* hexagonal YbHgSn in P63mc, #186: DFT-PBEsol lowest optical phonon at the zone centre (negative if imaginary) 54.07 cm⁻¹
* rhombohedral lithium hafnium chloride in R-3, #148: HSE06+D3 lowest optical phonon at the zone centre (negative if imaginary) 86.44 cm⁻¹
* orthorhombic LaLu3O6 in Pmn21, #31, +1% (100) biaxial strain: DFT-PBEsol lowest optical phonon at the zone centre (negative if imaginary) 47.71 cm⁻¹, mean electronic relative permittivity 5.026, long-wavelength refractive index (mean over directions) 2.242
* LiTiPtIn in F-43m: DFT-PBEsol lowest optical phonon at the zone centre (negative if imaginary) 160.9 cm⁻¹, mean electronic relative permittivity 21.38, long-wavelength refractive index (mean over directions) 4.623, birefringence (extraordinary less ordinary index) 0.000
* Li2ZnSiS2Te2 in C2: B3LYP lowest optical phonon at the zone centre (negative if imaginary) 76.43 cm⁻¹
* tetragonal ZnNi2AuN in P4/mmm, #123, using the MgNi2AuN cell parameters: DFT-r2SCAN lowest optical phonon at the zone centre (negative if imaginary) 43.10 cm⁻¹
* cubic ZrPdGe in F-43m, #216, using the TiPdGe cell parameters: DFT-PBEsol lowest optical phonon at the zone centre (negative if imaginary) 228.4 cm⁻¹, birefringence (extraordinary less ordinary index) 0.000
* monoclinic Rb4RhO4 in C2/m, #12: DFT-r2SCAN lowest optical phonon at the zone centre (negative if imaginary) 73.56 cm⁻¹
* RhCoP in F-43m: DFT-PBEsol lowest optical phonon at the zone centre (negative if imaginary) 271.6 cm⁻¹
* cubic CsGaH4 in F-43m, #216: DFT (LDA) lowest optical phonon at the zone centre (negative if imaginary) 90.16 cm⁻¹, mean electronic relative permittivity 3.050, long-wavelength refractive index (mean over directions) 1.746, birefringence (extraordinary less ordinary index) 0.000
* beta-aluminum titanate: DFT-PBEsol lowest optical phonon at the zone centre (negative if imaginary) 169.3 cm⁻¹, mean electronic relative permittivity 4.157, long-wavelength refractive index (mean over directions) 2.039 [experimental value: refractive index = 1.98 (orthorhombic, at 589 nm, least principal value)]
* triclinic MgGaAlSeS2Te in P1, #1, +0.8% (001) biaxial strain: DFT-PBEsol lowest optical phonon at the zone centre (negative if imaginary) 70.54 cm⁻¹, mean electronic relative permittivity 6.237, long-wavelength refractive index (mean over directions) 2.497
* rhombohedral Na2SrPbI6 in R3, #146: DFT-PBEsol lowest optical phonon at the zone centre (negative if imaginary) 28.30 cm⁻¹, mean electronic relative permittivity 4.230, long-wavelength refractive index (mean over directions) 2.057, birefringence (extraordinary less ordinary index) 0.007
* V2TiMoS8 in Pmm2: rVV10 lowest optical phonon at the zone centre (negative if imaginary) 26.31 cm⁻¹
* In2AlGaSe4 in I-42m, on the lattice of In2AlGaTe4: DFT-r2SCAN lowest optical phonon at the zone centre (negative if imaginary) -49.61 cm⁻¹
* monoclinic Mg4S2SeTe in C2/m, #12: PET-OMat-S (machine-learned potential) lowest optical phonon at the zone centre (negative if imaginary) 68.70 cm⁻¹
* rhombohedral Hf2AlC in R-3m, #166, using the Hf2GaC cell parameters: DFT-PBEsol lowest optical phonon at the zone centre (negative if imaginary) 138.4 cm⁻¹
* monoclinic SrPbLaTaO6 in Cm, #8, using the BaSrLaTaO6 cell parameters: DFT-r2SCAN lowest optical phonon at the zone centre (negative if imaginary) -30.66 cm⁻¹
* orthorhombic InAl2NP2 in Imm2, #44: PET-OMat-S (machine-learned potential) lowest optical phonon at the zone centre (negative if imaginary) 117.4 cm⁻¹
* monoclinic Ag2LuGaSe2Te2 in C2, #5: PET-MAD-S 1.6 (machine-learned potential) lowest optical phonon at the zone centre (negative if imaginary) 21.01 cm⁻¹
* rhombohedral CdSnAsSb in R3m, #160, +1.5% [0001] uniaxial strain: DFT-PBEsol lowest optical phonon at the zone centre (negative if imaginary) 36.55 cm⁻¹
* CaScSeS in R3m: HSE12s lowest optical phonon at the zone centre (negative if imaginary) 175.4 cm⁻¹
* Sc6NiRu2Ir3 in C2/m: CHGNet 0.3.0 (machine-learned potential) lowest optical phonon at the zone centre (negative if imaginary) -41.30 cm⁻¹
* cubic ScNiCoIn in F-43m, #216: DFT-PBEsol lowest optical phonon at the zone centre (negative if imaginary) 158.2 cm⁻¹
* ZnCdSn3O8 in Cm, +1.5% uniaxial strain along [010]: DFT-PBEsol lowest optical phonon at the zone centre (negative if imaginary) 93.66 cm⁻¹
* V2Sn in I4/mmm, +1% biaxial strain in the (100) plane: PET-OMat-S (machine-learned potential) lowest optical phonon at the zone centre (negative if imaginary) 167.8 cm⁻¹
* orthorhombic Ta3Pd in Cmmm, #65: EAM (force field) (remark: doubtful: it relaxed to a cell whose proportions differ from the given one's by over 8%) lowest optical phonon at the zone centre (negative if imaginary) 41.37 cm⁻¹
* monoclinic MgWS4 in P2/c, #13: DFT (LDA) lowest optical phonon at the zone centre (negative if imaginary) 48.29 cm⁻¹
* ScAlN2 in P4/nmm, at 4.5 GPa: PET-OMAD-S (machine-learned potential) lowest optical phonon at the zone centre (negative if imaginary) 195.1 cm⁻¹
* MgCdZn2S4 in R3m, -1.2% uniaxial strain along [11-20]: DFT-r2SCAN lowest optical phonon at the zone centre (negative if imaginary) 40.95 cm⁻¹, mean electronic relative permittivity 5.004, long-wavelength refractive index (mean over directions) 2.237
* famatinite-type Cu3AsSe4: DFT-r2SCAN lowest optical phonon at the zone centre (negative if imaginary) 62.05 cm⁻¹
* tetragonal ordered Sr0.25Ca0.75S in P4/mmm, #123: PET-OMAD-S (machine-learned potential) lowest optical phonon at the zone centre (negative if imaginary) 71.46 cm⁻¹